First-principles data

We ran HSE on an Al antisite on the N site in AlN (aluminum nitride) (charge +1, spin 3/2, about C3v symmetry, nucleus: Al with 4 N at 1.88 to 2.12 Å and 4 Al at 2.39 to 2.61 Å, 2.39 Å from the atom with the most spin) (remark: the isotropic part lacks core polarization) and found that its smallest-magnitude principal component of A(²⁷Al) is 0.74 MHz, its intermediate-magnitude principal value of the ²⁷Al hyperfine tensor is 0.74 MHz and its largest-magnitude principal component of A(²⁷Al) is 18.7 MHz.

When a complex of an O vacancy defect and interstitial H in alpha-alumina (charge 0, spin 1/2, about C1 symmetry, nucleus: Al with 5 O at 1.85 to 2.07 Å, 2.72 Å from the atom with the most spin) is calculated with HSE (remark: this charge is never the stable one; the isotropic part lacks core polarization), the smallest-magnitude principal component of A(²⁷Al) is 305 MHz, the intermediate-magnitude principal value of the ²⁷Al hyperfine tensor is 306 MHz and the largest-magnitude principal component of A(²⁷Al) is 357 MHz.